one CH4 molecule on free-standing monolayer h-BN with a triangular nine-atom hole (six B and three N) whose 9 rim atoms each carry one H
functional: HSE06-D3(BJ) on r²SCAN+rVV10 geometries
remark: r2SCAN+rVV10 missed its lab check on the few such cases measured; partly strain, at r2SCAN+rVV10's lattice constant
energy relative to the free gas (at the transition state for passing through): 0.069 eV
barrier to pass through the sheet from its physisorption well: 0.251 eV

a-In–Ga–Zn–O with cation ratio In:Ga:Zn = 1:3:2, Ga atom (with a share of the trapped electrons; neighbours O at 1.88, 1.90 and 1.94 Å; nearest metal Ga at 2.51 Å; 1.44 Å from the defect) at an O vacancy (charge 0; the missing O was bonded to 1 In and 3 Ga; nearest metals Ga at 1.4 Å, Ga at 1.5 Å, Ga at 2.4 Å, In at 2.4 Å and Ga at 3.2 Å)
functional: r²SCAN
remark: such values missed their lab check; a learned potential made the glass
quadrupole coupling C_Q of ⁷¹Ga: 20.8 MHz
field-gradient asymmetry η: 0.06

cleavage of the Ge(GeH₃)Cl₂–Cl bond in gas-phase Ge(GeH₃)Cl₃
functional: PBE0-D3(BJ)//ωB97X-D3(BJ)
remark: not checked against measurements
bond dissociation energy at 0 K: 3.80 eV

AA-stacked bilayer WS₂ (parallel, AbA AbA), under a vertical pressure of 1 GPa, sites lettered from the bottom, anions in capitals
functional: r²SCAN+rVV10
remark: not checked against measurements
energy (enthalpy) relative to AbA BcB stacking: 96.56 meV per unit cell
interlayer spacing between the facing atomic planes: 3.573 Å

ferroelectric orthorhombic HfO₂, N–Ti complex (NO–TiHf), in its lowest form at each charge
functional: DD-r²SCAN
remark: not checked against measurements
transition level above valence band (+3/+1): 2.27 eV
pressure coefficient of the transition level's height above the valence band (+3/+1): -6 meV/GPa
pressure coefficient of the transition level's depth below the conduction band (+3/+1): 18 meV/GPa

single Pt adatom on Si(111), with one CH3 on each top Si atom, including any reaction with the surface
functional: GGA-PBEsol
remark: the same calculation in r2SCAN+rVV10 missed its lab check; includes a reaction with the surface; the program warned about an electronic state
binding energy against the free atom (positive if bound): 4.56 eV

amorphous Zr2Al2O7, one He atom, at one cell's bottleneck, in a ring of 2 Al, 2 Zr and 4 O atoms, centred 1.59 Å from the nearest atom of the undisturbed glass, closest contact He to Al 1.74 Å
functional: rev-vdW-DF2 on r²SCAN+rVV10 geometries
remark: not checked against measurements; a learned potential made the glass; bonds of the glass change
barrier to permeation (highest point of the easiest path through the glass, relative to the free gas): 2.10 eV
barrier to diffusion (highest point of the easiest path through the glass, relative to the lowest site): 1.57 eV

NbPSe (Immm), r2SCAN structure, axes a < b < c
functional: r²SCAN
mean Fermi velocity: 4.37 ×10⁵ m/s

ZnMe2 adsorbed on bare RuAl(110), coverage 1.00 per nm², intact
functional: r²SCAN+rVV10
remark: at best metastable, as a reacted form is lower in r2SCAN+rVV10
deformation energy of the surface: 0.15 eV
deformation energy of the adsorbate: 0.58 eV
interaction energy of the deformed adsorbate and surface: -2.53 eV
nonlocal dispersion term of the adsorption energy: -0.41 eV

amorphous InGaZnO₄ with 6.9 OH groups/nm², surface O atom (bonded to H and Ga, and to Zr of the adsorbate; 0.9 Å below the adsorbate-free surface's top heavy atom) beside intact adsorbed Zr(NMe2)4, coverage 0.86 per nm²
functional: PBEsol ΔSCF on r²SCAN+rVV10 geometries
remark: its lab check passed, but had no case like this; one small patch, and a learned potential made the glass; the surface is metastable, as it has a lower form; at best metastable, as a reacted form is lower
core-level O 1s binding energy (from the vacuum level of the adsorbate-free surface, calibrated to one measured line): 536.11 eV
core-level O 1s binding-energy shift (relative to the substrate's own line): 1.47 eV

gas-phase reaction Ru(acac)3 → Ru(acac)2 + acac, acac: acetylacetonato
functional: a collision-limit estimate on r²SCAN-D4//PBE0-D3(BJ)
remark: not checked against measurements
log10 of an upper bound on the high-pressure rate constant in s⁻¹ (200 °C): -14.3
log10 of an upper bound on the high-pressure rate constant in s⁻¹ (300 °C): -8.1
log10 of an upper bound on the high-pressure rate constant in s⁻¹ (400 °C): -3.6

AlN(101̄0) with NH₂ and H coadsorbed one per site on all first-layer Al and N atoms respectively, band of the rock of NH2 bonded to Al (3 modes per cell) at the reacting site after the step N-H* + MoO2Cl2 → N-MoO2Cl* + HCl, 0.9 nm² cell
functional: rev-vdW-DF2
remark: not checked against measurements; the product may have lower forms; less sure, as it couples to atoms that were held
infrared intensity (per cell, field normal to the surface): 1.0 km/mol

clean ruthenium (0001) surface, NH3 adsorbed on a full inhibitor layer of aniline (bound by aniline → C6H6N* + ½ H2; 1.9 per nm²), 1.57 nm² cell, gas at 10 Pa
functional: transition-state theory on rev-vdW-DF2//r²SCAN+rVV10
remark: r2SCAN+rVV10 missed its lab check on layers' densities and losses
log10 of the equilibrium fractional coverage by the intact molecule, ignoring reactions (250 °C): -5.1

CH₃CH₂OH* → CH₂CH₂OH* + H* on Ni(111)
functional: harmonic transition-state theory on r²SCAN+rVV10//rev-vdW-DF2
remark: the same calculation in rev-vdW-DF2 missed its lab check on barriers
log10 of the forward rate constant in s⁻¹ (200 °C): 5.0
log10 of the forward rate constant in s⁻¹ (300 °C): 6.2
log10 of the forward rate constant in s⁻¹ (400 °C): 7.0
log10 of the backward rate constant in s⁻¹ (300 °C, per site at unit coverages): 7.2
log10 of the reaction probability per collision from the gas (300 °C): -3.2

O atom transfer from adsorbed MoOBr₂ to the Si-terminated (112) surface of tetragonal MoSi₂, leaving MoBr₂*
functional: harmonic transition-state theory on rev-vdW-DF2
remark: this method missed its lab check on barriers
log10 of the forward rate constant in s⁻¹ (200 °C): 9.8
log10 of the forward rate constant in s⁻¹ (300 °C): 10.4
log10 of the forward rate constant in s⁻¹ (400 °C): 10.7
log10 of the backward rate constant in s⁻¹ (300 °C, per site at unit coverages): 5.0

amorphous Ga₂O₃, Ga atom (with a share of the trapped electrons; neighbours O at 1.90, 1.92 and 1.95 Å; nearest metal Ga at 2.51 Å; 1.22 Å from the defect) at an O vacancy (charge 0; the missing O was bonded to 3 Ga; nearest metals Ga at 1.2 Å, Ga at 1.9 Å, Ga at 2.5 Å, Ga at 3.3 Å and Ga at 3.4 Å)
functional: LAK ΔSCF on r²SCAN geometries
remark: not checked against measurements; a learned potential made the glass; includes a lasting rearrangement of the glass
core-level Ga 2p binding-energy shift (relative to its element's mean in the defect-free film): -0.06 eV

w-Al₀.₆₇Sc₀.₃₃N:(Be,O) with Be substituting 2.08% of cations and O substituting 2.08% of anions, stress-free, one quasi-random Al31Sc16BeN47O cell, uniform polarization reversal through the layered hexagonal structure
functional: HSE06 on r²SCAN+rVV10 geometries
remark: not checked against measurements
switching barrier: 86.2 meV per formula unit

O-vacancy defect in a-In-Ga-Zn-O of metal composition In:Ga:Zn = 2:1:2 (atomic), 161-atom sample no. 4
functional: r²SCAN
remark: a learned potential made the glass; not checked against measurements; corrected for the glass's own relaxation
long-range migration barrier from the deepest site (charge +2): 1.45 eV

amorphous SiO₂ with 4.1 OH/nm², band of the wag of CH2 bonded to two C (one mode per cell) at the reacting site after the step O-H* + Si(nPr)Cl3 → O-Si(nPr)Cl2* + HCl, 1.5 nm² cell
functional: r²SCAN+rVV10
remark: not checked against measurements; one small patch, and a learned potential made the glass; the product may have lower forms
infrared intensity (per cell, field normal to the surface): 0.9 km/mol

hydroxylated α-Al2O3(0001), with 15.3 bridging OH per nm², Ti atom (bonded to 4 O, and to O of the surface) of intact adsorbed Ti(OiPr)4, coverage 0.73 per nm²
functional: r²SCAN+rVV10
shortest bond length Ti-O: 1.79 Å
longest bond length Ti-O: 1.85 Å
bond length Ti-O (to the surface): 2.46 Å
height above the adsorbate-free surface's top heavy atom: 2.6 Å

the reaction AlCpCl2* → AlCl2* + (Cp)* on Al-terminated Al3Ti(110)
functional: r²SCAN+rVV10//rev-vdW-DF2
remark: this method puts whole depositions too far uphill
reaction energy (each species adsorbed separately): 0.30 eV

the gas-phase dissociative electron attachment e⁻ + TaF3(OH) → TaF3 + OH⁻
functional: r²SCAN-D4//ωB97X-D3(BJ)
remark: not checked against measurements
thermochemical threshold energy at 0 K: 3.31 eV

an O vacancy near the interface of amorphous HfO2 on amorphous Al2O3, 5.2 Å into the amorphous HfO2 from interface 2, at a site bonded to 4 Hf
functional: HISS
remark: one site in one model; a metastable level in HSE06; the same calculation in HSE06 missed its lab check
transition level above valence band of amorphous HfO2 (+1/0): 4.37 eV

Ru₃YB₂ (#191), r2SCAN structure
functional: r²SCAN + spin-orbit coupling + Boltzmann transport with a constant mean free path
remark: the same calculation in r2SCAN missed its lab check
ordinary weak-field Hall coefficient at 295 K (negative if electron-like) (field along a): 0.217 ×10⁻¹⁰ m³/C
ordinary weak-field Hall coefficient at 295 K (negative if electron-like) (field along c): 0.038 ×10⁻¹⁰ m³/C
ordinary weak-field Hall coefficient at 295 K (negative if electron-like) (averaged over directions): 0.157 ×10⁻¹⁰ m³/C